Calculated properties

We ran PBEsol on BaZnO2 (R-3m) (at 1 GPa) and found that its frequency of the lowest Γ-point optical mode (negative values denote imaginary frequencies) is 104.2 cm^-1, its direction-averaged lattice contribution to the thermal conductivity at 300 K is 8.085 W/m·K, its κ_lat ⊥ c at 300 K is 7.010 W/m·K, its c-axis lattice thermal conductivity at 300 K is 10.23 W/m·K and its average κ_L at 300 K (isotopically pure) is 8.150 W/m·K. When CoNb₂ (I4/mmm) is calculated with PET-OMat-S (machine-learned potential), the frequency of the lowest Γ-point optical mode (negative values denote imaginary frequencies) is 127.4 cm^-1. We ran HISS on CuRbCs₄O₂Te (P4/mmm) ([110], [001] shear strain component = +1.12%) and found that its frequency of the lowest Γ-point optical mode (negative values denote imaginary frequencies) is 31.39 cm^-1. We ran PET-MAD-S 1.6 (machine-learned potential) on PbSrF₄ (R3̄m) and found that its frequency of the lowest Γ-point optical mode (negative values denote imaginary frequencies) is 67.04 cm^-1, its direction-averaged lattice contribution to the thermal conductivity at 300 K is 2.193 W/m·K, its κ_lat ⊥ c at 300 K is 2.363 W/m·K, its c-axis lattice thermal conductivity at 300 K is 1.855 W/m·K and its average κ_L at 300 K (isotopically pure) is 2.194 W/m·K.